First-principles data

Within optB86b-vdW, BiSeCl (P6₃mc, no. 186) is found to have a computed band gap of 1.26 eV.
KGeAs (P3m1) was studied in DFT-HSE06, where its computed band gap equals 0.73 eV.
ordered Mg₀.₂₅Cd₀.₂₅Zn₀.₅Te (P3m1, no. 156) was studied in DFT-PBEsol, where its computed band gap equals 0.89 eV.
NaAlAsH (P63mc) (-1% uniaxial strain along [11-20]) was studied in evGW@r2SCAN, where its computed band gap equals 3.40 eV.
Sr2Lu2Cu2Se3S3 (Cm) was studied in DFT-HSE06, where its computed band gap equals 2.10 eV.
ZrNb2 (Cmcm) was studied in DFT-r2SCAN, where its computed band gap equals 0.00 eV.
Within LAK, rutile HfO2 (P42/mnm) (-1% biaxial strain in the (001) plane) is found to have a computed band gap of 4.68 eV. Measurements on unstrained HfO2 (phase not stated) find a band gap of 6.0 eV.
Within DFT-HSE06, GaLi₂Rh (P4/mmm, no. 123) is found to have a computed band gap of 0.00 eV.
Zn2STe (P-4m2) (+0.8% uniaxial strain along [001]) was studied in DFT (LDA), where its computed band gap equals 0.86 eV. Experimentally, unstrained ZnS0.5Te0.5 (alloy) has a band gap of 2.36 eV.
Within optB88-vdW, PdHfSc₂ (P4/mmm, no. 123) is found to have a computed band gap of 0.00 eV.
Ga₂InN₂As (Imm2, no. 44) (+0.75% isotropic strain within the (001) plane) was studied in MS-PBEl, where its computed band gap equals 0.00 eV.
ordered Mg₀.₇₅Cd₀.₂₅O (Cmmm, no. 65) was studied in DFT (LDA), where its computed band gap equals 2.33 eV.